Simulation summary

the gas-phase protolysis SiH2I2 + (CH3)3CNH2 → SiHI2NHC(CH3)3 + H2 | transition-state theory with Eckart tunneling on ωB97M-V//ωB97X-D3(BJ) (remark: this method missed its lab check on rates) | log10 of the per-collision reaction probability at 100 °C in the high-pressure limit: -24.1 | log10 of the per-collision reaction probability at 200 °C in the high-pressure limit: -20.7 | log10 of the per-collision reaction probability at 300 °C in the high-pressure limit: -18.3 | log10 of the per-collision reaction probability at 400 °C in the high-pressure limit: -16.5